RPBE predicts that TiZrGe (Cmcm) (-2.4% biaxial strain in the (001) plane) has a mean atomic volume of 18.3 Å3/atom.
PBE0@PBE gives Ba2CaMoO6 (Fm-3m) (at 3 GPa) a calculated energy gap of 4.70 eV.
LDA gives CuPt-ordered In₀.₅Ga₀.₅P (R3m) (biaxial ε_∥ = +1.5%, (0001) plane) a m_e* of 0.08 m_0. In the lab, In0.5Ga0.5P (partially ordered, R3m) shows an electron mass of 0.08 m_e (film, from linear shift of interface free-electron to acceptor line in GaAs/In0.5Ga0.5P heterostructure, magneto-photoluminescence).
PBE predicts that Co₆Cd₄B (P6₃/mmc) has a largest local magnetic moment (spin contribution) of 1.150 μ_B.
PBE+D3(BJ) predicts that ordered Mg₀.₅Cd₀.₅SnSe₂ (Cmmm) (uniaxial [001] strain of +1.6%, laterally clamped) has a calculated energy gap of 0.00 eV.
TPSS predicts that CuAsF4 (R-3m) (on the lattice of CuSbF4) has a m_e* of 1.27 m_0.
HSE06 gives ordered Si₀.₅Ge₀.₅ (P3m1) (4 GPa) (remark: doubtful: the k-points may have missed a band edge, or a crossing of bands) a calculated energy gap of 0.81 eV. As measured, Si0.5Ge0.5 (alloy, amorphous) has an optical gap of 1.45 eV (film, hydrogenated a-Si,Ge:H, about 50 at.% Ge, glow discharge, Tauc plot).
PET-OMAD-S (machine-learned potential) predicts that K₁₀N₃Br (P-6m2) has a wavenumber of the lowest-lying optical phonon at the Brillouin zone centre (negative if imaginary) of -35.82 cm-1.